| Formula | Symmetry | Functional | Result |
|---|---|---|---|
| Ca2InO6Ru | P21/c, monoclinic | hybrid DFT (HSE06) | theoretical least direct gap 2.55 eV |
| GdTa3O9 | P-1 | DFT (r2SCAN) | magnetic moment 0.00 μB/atom |
| CaCoMnP2 | I-4m2, tetragonal | DFT (r2SCAN) | reflectance (450 nm) 37 %; reflectance (550 nm) 44 %; reflectance (633 nm) 47 %; reflectance (650 nm) 47 % |
| FeHfRuSi | F-43m, cubic | DFT (r2SCAN) | electron effective mass 1.20 m_e |
| Cd3In2Se6 | R3, rhombohedral | r2SCAN+rVV10 | formation energy -0.70 eV/atom |
| Bi4CaCu3O12 | Im-3, cubic | r2SCAN+U | field gradient's asymmetry (Cu) 0.46; quadrupole coupling size (Cu) 35.0 MHz; highest NQR line (Cu) 18.1 MHz; field gradient Vzz (O) -9.55 ×10²¹ V/m²; field gradient's asymmetry (O) 0.63; quadrupole coupling size (O) 5.91 MHz |
| Al7La3Mg2 | R-3m, rhombohedral | DFT (r2SCAN) | interband ε2 (0.5 eV) 76; interband ε2 (0.75 eV) 64; interband ε2 (1 eV) 56; interband ε2 (1.25 eV) 44; interband ε2 (1.5 eV) 30; interband ε2 (2 eV) 31 |
| BFSe | Pm, monoclinic | r2SCAN+rVV10 | hole density of states mass 1.6 m_e; effective density of valence states at 300 K 4.9e+19 per cm³; distance to the next valence band 0.80 eV |
| FeMnTi2 | Fm-3m, cubic | DFT (r2SCAN) | states at the Fermi level 1.01 per eV per atom |
| Au4BiSr2Zn3 | P-4m2, tetragonal | DFT (r2SCAN) | absorption of a small sphere in water (400 to 700 nm) 23 μm²/μm³; absorption of a small sphere in water (700 to 1350 nm) 3.9 μm²/μm³ |
| C2HN3PbS | Pbca, orthorhombic | r2SCAN shifted to the HSE06 gap with spin–orbit coupling | refractive index at 589 nm (along a) 2.28; refractive index at 589 nm (along b) 2.29; refractive index at 589 nm (along c) 2.45 |
| FeNiPt2 | P4/mmm, tetragonal | DFT (r2SCAN) | mean Bader basin volume (Fe) 9.9 Å³; mean Bader basin volume (Ni) 10.2 Å³; mean Bader basin volume (Pt) 17.0 Å³ |